| compound | symmetry | theory | result |
|---|---|---|---|
| magnesium telluride | I4/m | r2SCAN+rVV10 | Bader volume averaged over Mg sites 7.7 Å3; Bader volume averaged over Te sites 62.0 Å3 |
| Ga8Rh4Sc3 | Fm-3m | r2SCAN | unscreened intraband plasma energy 3.46 eV; ħω of the lowest plasmon 15.76 eV; solar-weighted absorptance of an optically thick sample 46 %; visible transmittance T_vis at a film thickness of 10 nm 29 %; average interband ε₂ between 800 and 2500 nm 31 |
| Al4Ni15Si | P4/mmm | r2SCAN | Bader volume averaged over Ni sites 12.4 Å3; Bader volume averaged over Al sites 5.0 Å3; Bader volume averaged over Si sites 10.8 Å3 |
| Co2As2O5 | P-1 | r2SCAN+U | shortest As–O bond length 1.76 Å; shortest Co–O bond length 1.97 Å |
| C6H20N4Si | P-1 | r2SCAN+rVV10 | electric field gradient Vzz at Si -2.27 ×10²¹ V/m²; electric field gradient asymmetry η at the silicon nucleus 0.29 |
| YVGe3 | P63/mmc | r2SCAN | CIE L* 80; a* value 0.00; CIELAB b* 0.00; chroma C* 0.00 |
| Ti4V | P-1 | r2SCAN | heat of formation 0.07 eV atom⁻¹ |
| OsOBr2 | Immm | r2SCAN+rVV10 | a-axis hole effective mass 0.14 m_e; hole effective mass along [010] 7.2 m_e; hole effective mass along c 14 m_e |
| RhNiTiMg | F-43m | r2SCAN | 3d-projected electron count per Ti site in the occupied bands 2.9; EF-referenced center of mass of the occupied Ti 3d partial DOS -2.50 eV; 3d-projected electron count per Ni site in the occupied bands 8.9; EF-referenced center of mass of the occupied Ni 3d partial DOS -2.27 eV; 4d-projected electron count per Rh site in the occupied bands 8.5; EF-referenced center of mass of the occupied Rh 4d partial DOS -3.21 eV |
| LiTlPbF6 | P312 | HSE06 | computed E_gap 4.10 eV |
| MoKCsBr6 | P312 | r2SCAN+U+rVV10 | Bader volume averaged over Cs sites 39.8 Å3; Bader volume averaged over K sites 22.4 Å3; Bader volume averaged over Mo sites 13.8 Å3; Bader volume averaged over Br sites 41.4 Å3 |
| Nb2PmCs3O8 | P-3m1 | r2SCAN | heat of formation -2.81 eV atom⁻¹ |